Crystal  Space group  Functional  Mean atomic volume [Å³/atom]
FePtPdNi  Pmmm  SevenNet-l3i5 (machine-learned potential)  13.7